First-principles data

formula & space group & system & method & remark & isotropic ¹³⁹La hyperfine coupling a [MHz] & axial ¹³⁹La hyperfine coupling b (A∥ = a + 2b) [MHz] \\
\hline
A-type lanthana & - & fluorine dopant on an oxygen site (F_O), charge 0, spin 1/2, on the O site with 6 La at a mean 2.73 Å, about C3v symmetry, nucleus: La with 7 O at 2.33 to 2.75 Å, 3.86 Å from the atom with the most spin, mean of 3 alike & DD-PBE0 on HSE06 geometries & hardly checked against measurements for such a metal; this charge is never the stable one; the defect's images may have set the spin's place; the orbital term is left out, and may be large; the isotropic part lacks core polarization & 15.5 & 0.32 \\
monoclinic hafnia & P2₁/c, No. 14 & lanthanum dopant on a hafnium site (La_Hf), charge +1, spin 1, about C1 symmetry, nucleus: La with 7 O at 2.31 to 2.42 Å, part of the defect, 2.34 Å from the atom with the most spin & PBEsol on HSE06 geometries & a lower, rearranged state exists; the isotropic part lacks core polarization & 68.5 & -20.6 \\